formula  space group  system  theory  remark  result
yttrium cobalt germanide Y$_{2}$Co$_{3}$Ge  P6$_{3}$/mmc  point defect $\mathrm{Co_{Ge}}^{0}$, 36-atom supercell, elemental reference states  HSE06  doubtful: it includes the strain energy of another functional's geometry  formation energy -10.54 eV
SrAg$_{3}$Ga$_{2}$ intermetallic  P6/mmm  point defect $\mathrm{V_{Sr}}^{0}$, 36-atom host supercell  WC  -  N(E) within ~0.4 eV of E$_{F}$ 0.420 states/eV per atom
Ag$_{5}$Cu$_{3}$ intermetallic  C2/m  (100)-oriented surface, 4.5 Å slab  HSE06  -  calculated electronic band gap 0.00 eV
TiTaNb$_{2}$Co$_{8}$ intermetallic  P3m1  -  r²SCAN+rVV10  doubtful  N(E) within ~0.4 eV of E$_{F}$ 1.220 states/eV per atom; spin polarization around the Fermi energy -19.55 %; highest spin moment of any atom 1.748 Bohr magnetons
Cu$_{2}$In$_{2}$S$_{3}$Te  C2  -  HSE06  -  calculated maximum gap around the Fermi energy 1.189 eV; calculated highest occupied to lowest unoccupied eigenvalue gap 1.189 eV
zirconium gold arsenide Zr$_{4}$AuAs  P4/mcc  point defect $\mathrm{Ti_{Zr}}$, on 1 of 16 sublattice sites  r2SCAN  -  ΔE$_{sub}$ 0.52 eV
MoVS3Se  Pmm2  neutral Cu interstitial, 24-atom cell  vdW-DF3-opt1  -  N(E) within ~0.4 eV of E$_{F}$ 0.448 states/eV per atom
nickel disulphide  P2$_{1}$/c  2D slab, 1L  rVV10  -  E$_{vac}$ − E$_{CBM}$ 4.57 eV
iridium palladium silicide Ir$_{2}$PdSi$_{2}$  P4/mbm  point defect $\mathrm{V_{Ir}}^{0}$, 40-atom supercell, elemental reference states  PET-OMat-S (machine-learned potential)  -  formation energy 1.13 eV
Mn$_{3}$Cr$_{2}$Fe$_{3}$Co$_{3}$Si$_{5}$  R3m  -  LDA  doubtful  N(E) within ~0.4 eV of E$_{F}$ 0.764 states/eV per atom; spin polarization around the Fermi energy 50.93 %; highest spin moment of any atom 2.265 Bohr magnetons
Na$_{2}$AgSbCl$_{6}$  R3  -  HSE06  -  calculated maximum gap around the Fermi energy 3.409 eV; calculated highest occupied to lowest unoccupied eigenvalue gap 3.409 eV
silicon(IV) oxide  C2/m  point defect $\mathrm{Br_{O}}$ (site 4 of 8), on 1 of 24 sublattice sites  MACE-MPA-0 (machine-learned potential)  -  ΔE$_{sub}$ 5.56 eV